* CoSi2 (Fm-3m, #225), freestanding 0.61 nm (111) film, 6 atomic layers, Si termination top and bottom, bulk-truncated d12(Si–Co) = 0.77 Å, ordered O adatoms (8.2 nm⁻²) on the top face only: RPBE on rescaled r²SCAN geometries (remark: not checked against measurements) adsorption energy per O atom relative to ½ O2 (negative = bound, no ZPE) -2.14 eV
* NiAl (Pm-3m, #221), freestanding 1.82 nm (110) film, thickness: 9 atomic layers, adsorbate: O (ordered, top side only), coverage: 8.6 atoms/nm²: r2SCAN (remark: not checked against measurements) adsorption energy per O atom relative to ½ O2 (negative = bound, no ZPE) -3.66 eV
* Ru (P63/mmc, #194), freestanding 1.71 nm (0001) film, thickness: 8 atomic layers, adsorbate: O (ordered, top side only), coverage: 7.9 atoms/nm²: r2SCAN (remark: not checked against measurements) adsorption energy per O atom relative to ½ O2 (negative = bound, no ZPE) -2.83 eV
* TiSi2 (Fddd), free-standing 0.64 nm thick (001) film, with a the shortest axis and c the longest, 3 atomic layers, with 5.1 O atoms/nm² adsorbed in an ordered layer on the top face: r2SCAN (remark: not checked against measurements) adsorption energy per O atom relative to ½ O2 (negative = bound, no ZPE) -3.72 eV